| compound | symmetry | case | theory | remark | result |
|---|---|---|---|---|---|
| zinc-blende BP | F-43m, #216 | Hf atom occupying a B lattice site, q = +1, Hf relaxed off-site, no electron–phonon scattering | HSE06 (partly with r2SCAN force constants) + T-matrix and Boltzmann transport | the same calculation in r2SCAN missed its lab check on dopants that give free carriers; rough, as it's largely extrapolated to long waves; from a small supercell, whose images affect the defect strongly | lattice thermal conductivity at 300 K (1e21 defects/cm³) 26.5 W/(m K) |
| ScCu2Si2 | I4/mmm | (111) top surface, current along [1-10], single crystal with fully diffuse surfaces | r2SCAN + a Boltzmann size-effect model | not checked against measurements; its bulk resistivity comes from a calculation that missed its lab check | square-wire resistivity at 295 K (5 nm wide) 35.9 μΩ cm; square-wire resistivity at 295 K (10 nm wide) 22.7 μΩ cm; square-wire resistivity at 295 K (20 nm wide) 15.9 μΩ cm |